Calculated properties

* Mg3SeO6 in R-3: DFT-r2SCAN energy above hull 14 meV/atom, cohesive energy 4.59 eV/atom, density 4.04 g/cm³
* YTa2Fe2 in I4/mmm: DFT-r2SCAN energy of formation 0.1 eV/atom
* TaVP in Pnma: DFT-r2SCAN absorption of a small sphere in water (400 to 700 nm) 12 μm²/μm³, absorption of a small sphere in water (700 to 1350 nm) 4.9 μm²/μm³
* HfNb(PO4)3 in R3c: DFT-HSE06 calculated least direct gap 4.68 eV, calculated band gap with spin-orbit coupling 4.67 eV, calculated least direct gap with spin-orbit coupling 4.67 eV
* RbLiPaSe3 in Cmcm: r2SCAN+rVV10 electron density of states mass 10 m_e, effective density of conduction states at 300 K 8.3e+20 per cm³, distance to the next conduction band of its spin 0.00 eV, hole density of states mass 28 m_e, effective density of valence states at 300 K 3.6e+21 per cm³, distance to the next valence band of its spin 0.00 eV
* Y2Ni in C2/m: DFT-r2SCAN electrons per atom (filled shells, Y 4d) 2.1, band centre from the Fermi level (filled shells, Y 4d) -1.52 eV, electrons per atom (filled shells, Ni 3d) 8.9, band centre from the Fermi level (filled shells, Ni 3d) -1.97 eV
* KPu2F6 in I4/mmm: r2SCAN+U volume 17 Å³/atom
* YAuSe2 in P-42_1m: DFT-r2SCAN volume 24 Å³/atom
* YIr4Ga6 in P-6m2: DFT-r2SCAN nearest neighbours (Ir–Ga) 2.52 Å, nearest neighbours (Y–Ga) 3.12 Å
* C15H5NO9Ru3S in P-1: r2SCAN+rVV10 energy above hull 247 meV/atom, cohesive energy 5.76 eV/atom, density 2.34 g/cm³
* Fe6GaSi in P4/mmm: DFT-r2SCAN electrons per atom (filled shells, Fe 3d) 6.8, band centre from the Fermi level (filled shells, Fe 3d) -2.63 eV, electrons per atom (filled shells, Ga 4s) 1.3, band centre from the Fermi level (filled shells, Ga 4s) -7.92 eV, electrons per atom (filled shells, Ga 4p) 2.8, band centre from the Fermi level (filled shells, Ga 4p) -3.97 eV
* K2H2Po in C2/c: r2SCAN shifted to the HSE06 gap + SOC refractive index at long wavelengths 2.00, electronic permittivity 4.00, refractive index at 589 nm 2.18, birefringence at long wavelengths 0.048, birefringence at 589 nm 0.074, Abbe number 6.6
* VAl in Cmmm: DFT-r2SCAN states at the Fermi level per eV per atom of its element (V 3d) 0.52, states at the Fermi level per eV per atom of its element (Al 3p) 0.11
* RbBiTe2 in R-3m: r2SCAN+rVV10 mean electron mass 0.19 m_e
* Mg3MnI8 in R-3m: r2SCAN+U+rVV10 electron density of states mass 1.2 m_e, effective density of conduction states at 300 K 3.4e+19 per cm³, distance to the next conduction band of its spin 0.02 eV, hole mass 1.3 m_e, hole density of states mass 2.0 m_e, effective density of valence states at 300 K 7e+19 per cm³
* Mg4NiPd2 in R-3m: DFT-r2SCAN mean Bader basin volume (Mg) 6.6 Å³, mean Bader basin volume (Ni) 20.7 Å³, mean Bader basin volume (Pd) 36.4 Å³
* Ag2TaV2Se6 in C2/m: DFT-HSE06 calculated least direct gap 0.90 eV, calculated band gap with spin-orbit coupling 0.73 eV
* NbW3Mo4 in Pmmm: DFT-r2SCAN nearest neighbours (W–Mo) 2.72 Å, nearest neighbours (Nb–Mo) 2.75 Å
* C6H15ClN2S in P-1: r2SCAN + SOC valence spin splitting 0.00 meV, valence spin splitting coefficient α 0.00 eV Å, conduction spin splitting 0.00 meV, conduction spin splitting coefficient α 0.00 eV Å
* La2NF in R-3m: DFT-r2SCAN plasma frequency 4.18 eV, rms Fermi velocity 6.29 ×10⁵ m/s, resistivity times mean free path 18.6 ×10⁻¹⁶ Ω m², lowest plasma frequency 2.67 eV, highest plasma frequency 4.75 eV, resistivity times mean free path along best axis 14.7 ×10⁻¹⁶ Ω m²
* BaCeSe4 in C2/m: r2SCAN+rVV10 volume 28 Å³/atom
* Tl2U3SbO12 in C2/m: r2SCAN+U net spin moment (with spin-orbit coupling) 0.94 μB per formula unit
* Li3Y3TiS8 in R-3m: DFT-r2SCAN mean Bader charge (Li) 0.91 e, mean Bader charge (Y) 2.02 e, mean Bader charge (Ti) 1.93 e, mean Bader charge (S) -1.34 e
* Zr2Fe2Rh2GaAl in P-4m2: DFT-r2SCAN quadrupole coupling size (Ga) 4.38 MHz, highest NQR line (Ga) 2.19 MHz, field gradient Vzz (Al) -0.09 ×10²¹ V/m², field gradient's asymmetry (Al) 0.00, quadrupole coupling size (Al) 0.333 MHz, highest NQR line (Al) 0.100 MHz